DFT results

crystal, functional, remark, result
surface step H2* + O* → OH* + H* over Si-terminated Mo3Si(110), harmonic transition-state theory on rev-vdW-DF2, this method missed its lab check on barriers, "log10 of the forward rate constant in s⁻¹ (200 °C, per site at unit coverages) 7.7; log10 of the forward rate constant in s⁻¹ (300 °C, per site at unit coverages) 8.6; log10 of the forward rate constant in s⁻¹ (400 °C, per site at unit coverages) 9.2; log10 of the backward rate constant in s⁻¹ (300 °C, per site at unit coverages) 9.9"
elementary step TiI3* + * → TiI2* + I* on Al3Ti(110) with Al termination, harmonic transition-state theory on optB88-vdW//rev-vdW-DF2, the same calculation in rev-vdW-DF2 missed its lab check on barriers, "log10 of the forward rate constant in s⁻¹ (200 °C) 9.2; log10 of the forward rate constant in s⁻¹ (300 °C) 9.7; log10 of the forward rate constant in s⁻¹ (400 °C) 10.1; log10 of the backward rate constant in s⁻¹ (300 °C, per site at unit coverages) 10.9"